Simulation summary

amorphous Ga₂O₃ (a-Ga₂O₃), Ga atom (bonded to 5 O; 2.77 Å from the defect) at interstitial H (charge -1; as a hydroxyl; nearest metals Ga at 2.4 Å, Ga at 2.6 Å, Ga at 2.7 Å, Ga at 2.8 Å and Ga at 2.9 Å)
functional: DFT (r2SCAN)
remark: not checked against measurements; a learned potential made the glass; metals trap two of the electrons, and in HSE06 such forms are almost never as stable as charge +1; includes a lasting rearrangement of the glass; without the cell's charged background, about 0.2 eV higher per unit of positive charge; with the core hole its sign may differ
initial-state Ga 1s binding-energy shift (relative to its element's mean in the defect-free film): 0.31 eV
initial-state Ga 1s binding-energy shift (relative to the same atom without the defect): 0.48 eV

3C-SiC (F-43m) with Al on 3.12% of the Si sites (1.5×10²¹ cm⁻³), periodic array of neutral dopants, at the undoped r2SCAN lattice, no spin-orbit coupling
functional: LAK on r2SCAN geometries
remark: the same calculation in HSE06 missed its lab check
calculated change in the band gap on doping (between the host-like band edges): -0.021 eV

CH3N(CH)CCH adsorbed on Al/Co-terminated CoAl(110)
functional: optB88-vdW//rev-vdW-DF2
remark: the same calculation in rev-vdW-DF2 missed its lab check
formation energy (against CH4(g), NH3(g) and H2(g)): 4.39 eV

Zn/Si co-doped rocksalt AlN with 12.5% Zn and 12.5% Si on the cation sites, stress-free, one quasi-random Al36Zn6Si6N48 cell
functional: DFT-LDA
remark: not checked against measurements
lattice constant a: 4.026 Å

Re substituting for W in an isolated 2H-WSe₂ monolayer biaxially stretched by 2%
functional: dielectric-dependent range-separated hybrid r2SCAN
most stable charge with Fermi level in mid gap: 1 e
highest stable charge: 1 e
lowest stable charge: -1 e

hydrogen-covered silicon (001)-2×1 surface with a single subsurface germanium atom immediately under the reacting site, reaction Si2H6(g) + H* → SiH3* + SiH4(g) (exchange with a surface group; the molecule's Si atom gives one of its own H atoms to the leaving group, and takes the surface's) at a surface Si atom, 2.36 nm² cell
functional: transition-state theory on RPBE//r2SCAN+rVV10
remark: not checked against measurements
log10 of the rate of crossing the barrier in s⁻¹ (from the gas at 1 Torr, per free site, 400 °C): -12.5
log10 of the rate of crossing the barrier in s⁻¹ (from the gas at 1 Torr, per free site, 600 °C): -9.0
log10 of the rate of crossing the barrier in s⁻¹ (from the gas at 1 Torr, per free site, 800 °C): -6.8
log10 of the rate of crossing the barrier in s⁻¹ (from the gas at 1 Torr, per free site, 1000 °C): -5.2

amorphous SiO₂ with a surface OH concentration of 4.1 per nm², reaction O-H* + (O)2Si(SiCl3)Cl* → (O)3Si(SiCl3)* + HCl (later ligand exchange; following O-H* + Si2Cl6 → O-Si(SiCl3)Cl2* + HCl and then O-H* + O-Si(SiCl3)Cl2* → (O)2Si(SiCl3)Cl* + HCl; the grafted Si is bonded to two O of the surface; SiCl3 = trichlorosilyl), 1.45 nm² cell
functional: transition-state theory on r2SCAN+rVV10
remark: this method missed its lab check on barriers; may be largely strain; one patch of a glass that a learned potential made
log10 of the rate constant of crossing the barrier in s⁻¹ (100 °C): -24.1
log10 of the rate constant of crossing the barrier in s⁻¹ (200 °C): -16.4
log10 of the rate constant of crossing the barrier in s⁻¹ (300 °C): -11.4
log10 of the rate constant of crossing the barrier in s⁻¹ (400 °C): -7.9

unmodified molybdenum (110), ordered monolayer of the alcohol C18H38O (R-OH → RO* + ½ H2, R = octadecyl), 3.58 molecules per nm², 1 per cell
functional: rev-vdW-DF2
number of gauche bonds in the tails: 0 per cell
mean number of bonds to the surface: 3 per molecule
mean bond length from the molecule's O to the surface's Mo: 2.20 Å

amorphous InGaZnO4 (cooled at 3 K/ps), O atom (bonded to 2 In and 2 Ga; 2.79 Å from the defect) at interstitial H (charge -1; as H on metal; nearest metals In at 1.8 Å, Ga at 1.9 Å, Ga at 2.5 Å, Ga at 2.8 Å and In at 3.8 Å)
functional: LAK on r2SCAN geometries
remark: such values missed their lab check; a learned potential made the glass; usually not the lowest form at this charge; includes a lasting rearrangement of the glass
quadrupole coupling C_Q of ¹⁷O: -3.68 MHz

gas-phase dissociative electron attachment e⁻ + Ti(C5Me5)(OMe) → Ti(OMe) + C5Me5⁻
functional: B2GP-PLYP-D3(BJ)//ωB97X-D3(BJ)
remark: not checked against measurements; a ground state's spin is unsure
thermochemical threshold energy at 0 K: 3.26 eV

second transition state in the aqueous cleavage of the Si-N bond of Si(NHSiH3)2(OH)-NHSiH3 (a cluster model of silicon nitride) by F⁻ with NH4⁺, 3 further explicit waters, etchant at 1 mol/L, its parts already together, associative path; at this point: Si-N breaks
functional: B3LYP-D4/C-PCM
Si-N distance (bond to the leaving group): 2.615 Å
magnitude of the imaginary frequency: 85 cm-1

4H-silicon carbide, P replacing C (P(C)), 4H polytype, charge +1, on the C site with 4 Si at 1.89 Å, atom: P with 4 Si at 2.14 to 2.15 Å, part of the defect
functional: DFT (r2SCAN)
Bader charge of P (ground state): -2.03 e

pair of neutral Si and Br atoms in vacuum, lowest electronic state found
functional: scalar-relativistic r2SCAN
energy of the next electron configuration found above the lowest (0.3 Å apart): 0.51 eV
energy of the next electron configuration found above the lowest (0.35 Å apart): 0.76 eV
energy of the next electron configuration found above the lowest (0.4 Å apart): 0.52 eV
energy of the next electron configuration found above the lowest (0.45 Å apart): 0.06 eV
energy of the next electron configuration found above the lowest (0.5 Å apart): 0.23 eV
energy of the next electron configuration found above the lowest (0.6 Å apart): 0.08 eV

the aqueous cleavage of the Si-N bond of SiF3-N(SiH3)2 (a cluster model of silicon nitride) by NH2O⁻, 3 further explicit waters, etchant at 1 mol/L, associative path
functional: PBE0-D3(BJ)/SMD//B3LYP-D4
remark: this method missed its lab check; in ωB97M-V/SMD it lies below a neighboring minimum, so is no barrier from that side
Gibbs energy of the sixth transition state relative to the separated reactants (Si-N breaks, 25 °C): -52.5 kJ/mol

zinc blende boron phosphide, Mo replacing B (Mo(B))
functional: hybrid DFT (HSE06)
remark: less sure for a partly filled d or f shell
transition level above valence band (+1/0): 0.75 eV
transition level below conduction band (+1/0): 1.21 eV
transition level above valence band (0/-1): 1.41 eV
transition level below conduction band (0/-1): 0.55 eV

the gas-phase dissociative ionization e⁻ + TiHCl3 → TiHCl2 + Cl⁺ + 2 e⁻
functional: CCSD(T)//ωB97X-D3(BJ)
remark: not checked against measurements; some of this molecule's thresholds have a large triples correction
thermochemical threshold energy at 0 K: 17.21 eV